Simulation summary

According to HISS, a pair made of substitutional Al and substitutional Pt in diamond cubic Si (spin magnetic moments of 0 and 1 μB in charge states +1 and 0, respectively) (remark: such barriers missed their lab check, and real ones can be far lower) has an E_b (Marcus), electron capture, q = +1 of 1.04 eV and a Marcus barrier for hole capture in charge state 0 of 0.09 eV.

According to hybrid DFT (HSE06), a pair made of a S atom occupying an O lattice site and a missing Ga atom in beta-Ga₂O₃ (space group C2/m, monoclinic) (Ga site: 4-fold O coordination, mean distance 1.84 Å, O site: 3-fold Ga coordination, mean distance 1.91 Å, net moment 0 μB (q = -1) and 1 μB (q = -2), metastable geometry for q = -1) (remark: the same atoms are lower as another defect; a lower electronic state was found; one charge is never the lowest (negative U); one vibration describes it poorly; the host also self-traps holes; from an extrapolated curve; such barriers missed their lab check, and real ones can be far lower) has a Marcus barrier for hole capture in charge state -2 of 0.00 eV.

At the hybrid DFT (HSE06) level, a pair made of a Si-on-C antisite defect and interstitial O in 4H-SiC (C k-site, spin moment 0 μB at q = +2, 1 μB at q = +1, not the ground-state structure at q = +2 but a metastable one) (remark: one charge is never the lowest (negative U); the carrier changes its orbital on the way; such barriers missed their lab check, and real ones can be far lower) shows an E_b (Marcus), electron capture, q = +2 of 0.05 eV, a classical hole capture barrier at charge +1 from the configuration coordinate diagram of 0.01 eV and a Marcus barrier for hole capture in charge state +1 of 0.02 eV.

At the hybrid DFT (HSE06) level, a Ta atom occupying an Al lattice site in α-Al₂O₃ (spin magnetic moments of 3 and 2 μB in charge states -1 and -2, respectively) (remark: one vibration describes it poorly; from an extrapolated curve; such barriers missed their lab check, and real ones can be far lower) shows an E_b (Marcus), electron capture, q = -1 of 0.50 eV.